Calculated properties

Ir₂RhCoAl₄ in R-3m was studied in PBEsol+DMFT, where its largest lasting moment of a d shell in the paramagnet equals 0.316 μB and its largest instantaneous moment of a d shell equals 1.371 μB.